Calculated properties

- PtAgBi6 (R-3), neutral Pt-on-Ag antisite, 32-atom cell, from the pure elements: PET-OMAD-S (machine-learned potential) formation energy E_f -0.95 eV
- VMg6CaO8 (P4/mmm), neutral magnesium vacancy (site 3 of 3), 32-atom cell, from the pure elements: DFT (r2SCAN) formation energy E_f 3.15 eV
- ordered Sn0.375Ge0.625Se0.25Te0.75 (Cm), neutral tin vacancy (site 3 of 3), 48-atom cell, from the pure elements: PET-OMat-S (machine-learned potential) formation energy E_f 0.49 eV
- WNbTe4 (P-3m1), neutral tellurium vacancy (site 4 of 4), 48-atom cell, from the pure elements: r2SCAN+SOC (remark: doubtful: it includes the strain energy of another functional's geometry) formation energy E_f 1.70 eV
- SnGe8Si3 (Pm), neutral Si-on-Ge antisite (site 8 of 8), 24-atom cell, from the pure elements: PET-MAD-S 1.6 (machine-learned potential) formation energy E_f 0.02 eV
- Ta2WMo (Fm-3m), neutral W-on-Ta antisite, 32-atom cell, from the pure elements: r2SCAN+SOC formation energy E_f 0.06 eV
- Pd9TaMg2 (P4/mmm), neutral palladium vacancy (site 1 of 4), 24-atom cell, from the pure elements: hybrid DFT (HSE06) (remark: doubtful: it includes the strain energy of another functional's geometry) formation energy E_f 1.97 eV
- Ir7Rh (Fm-3m), neutral Rh vacancy, 32-atom cell, Rh-rich: hybrid DFT (HSE06) (remark: doubtful: it includes the strain energy of another functional's geometry) formation energy E_f 2.29 eV
- In5PtBa (P4/mmm), neutral platinum-on-indium antisite (3-fold site), 28-atom cell, from the pure elements: r2SCAN+SOC formation energy E_f 0.59 eV
- FePd2Ni5 (I4/mmm), neutral Ni vacancy (next to 4 Fe and 8 Ni), 32-atom cell, from the pure elements: optPBE-vdW (remark: doubtful: it includes the strain energy of another functional's geometry) formation energy E_f 1.54 eV
- HgZn7SeTe7 (Pm), neutral Zn vacancy (site 2 of 7), 32-atom cell, from the pure elements: r2SCAN+D3(BJ) formation energy E_f 2.41 eV
- ZrRu6P4 (P-6m2), neutral P-on-Ru antisite (4-fold site), 33-atom cell, from the pure elements: N12 (remark: doubtful: it includes the strain energy of another functional's geometry) formation energy E_f 2.97 eV
- Sr2ZnGa4Al3 (P-4m2), neutral Sr vacancy, 30-atom cell, from the pure elements: hybrid DFT (HSE06) (remark: doubtful: it includes the strain energy of another functional's geometry) formation energy E_f 3.15 eV
- ordered Sc0.5In0.25Ga0.25N (Pmmm), neutral indium vacancy, 32-atom cell, from the pure elements: MACE-MPA-0 (machine-learned potential) formation energy E_f 1.76 eV
- Pd6HfSc (P63/mmc), neutral hafnium vacancy, 32-atom cell, from the pure elements: r2SCAN+SOC (remark: doubtful: it includes the strain energy of another functional's geometry) formation energy E_f 5.31 eV
- W2NbTa3C3 (P3m1), neutral native tantalum interstitial, 36-atom cell, from the pure elements: PET-OMAD-S (machine-learned potential) formation energy E_f 8.24 eV
- InAlPSb (R3m), neutral P vacancy (next to 3 Al and 1 In), 32-atom cell, from the pure elements: hybrid DFT (HSE06) (remark: doubtful) formation energy E_f 2.66 eV
- Ga8P3As5 (Cm), neutral Ga vacancy (site 6 of 8), 32-atom cell, from the pure elements: hybrid DFT (HSE06) (remark: doubtful: it includes the strain energy of another functional's geometry) formation energy E_f 4.09 eV
- AgAuMg2 (P4/mmm), neutral silver vacancy, 32-atom cell, from the pure elements: DFT (r2SCAN) formation energy E_f 0.47 eV
- Pd4Pt2GeSi2 (P1), neutral germanium-on-silicon antisite (site 2 of 2), 27-atom cell, from the pure elements: DFT-PBEsol formation energy E_f 0.85 eV
- Ta2Hf2C3 (R3m), neutral tantalum vacancy (3-fold site), 28-atom cell, from the pure elements: AM05 (remark: doubtful: it includes the strain energy of another functional's geometry) formation energy E_f 4.46 eV
- MnFe8Pt2Pd (Pm), neutral N interstitial, 24-atom cell, from the pure elements: hybrid DFT (HSE06) (remark: not the ground state; doubtful: it includes the strain energy of another functional's geometry) formation energy E_f 0.98 eV
- Ca2MgAu4Ga3 (P-4m2), neutral Au-on-Ga antisite (4-fold site), 30-atom cell, from the pure elements: hybrid DFT (HSE06) (remark: doubtful: it includes the strain energy of another functional's geometry) formation energy E_f 0.16 eV
- HfCo2Ga (Fm-3m), neutral Hf vacancy, 32-atom cell, from the pure elements: hybrid DFT (HSE06) (remark: doubtful: it includes the strain energy of another functional's geometry) formation energy E_f 3.22 eV
- Ti2LaSrO6 (I-42m), neutral lanthanum vacancy, 40-atom cell, from the pure elements: DFT (r2SCAN) formation energy E_f 3.60 eV
- ordered Ga0.5Al0.5BP2 (Pm), neutral aluminum-on-gallium antisite, 64-atom cell, from the pure elements: hybrid DFT (HSE06) (remark: doubtful: it includes the strain energy of another functional's geometry) formation energy E_f -0.31 eV
- AlZn2Ca5 (Fmmm), neutral aluminum vacancy, 32-atom cell, from the pure elements: DFT-PBEsol formation energy E_f 0.91 eV
- NbTi2Zr2N5 (R3m), neutral zirconium vacancy (site 2 of 2), 40-atom cell, from the pure elements: DFT-PBEsol (remark: doubtful: the cells may differ in a second way, such as a distortion that only some of them made, so their differences needn't come from the stated change) formation energy E_f 3.17 eV
- Cu2ScCaGe2 (P-3m1), neutral copper-on-scandium antisite, 24-atom cell, from the pure elements: PET-MAD-S 1.6 (machine-learned potential) formation energy E_f 2.94 eV
- CaPb4S5 (Immm), neutral Ca-on-Pb antisite (site 2 of 2), 30-atom cell, from the pure elements: hybrid DFT (HSE06) (remark: doubtful: it includes the strain energy of another functional's geometry) formation energy E_f -3.39 eV
- PdRa2O3 (Immm), neutral oxygen vacancy (next to 1 Pd), 30-atom cell, from the pure elements: hybrid DFT (HSE06) (remark: doubtful: it includes the strain energy of another functional's geometry) formation energy E_f 3.44 eV
- Cu2TiGe (P4/mmm), neutral titanium vacancy, 32-atom cell, from the pure elements: SevenNet-l3i5 (machine-learned potential) formation energy E_f 1.58 eV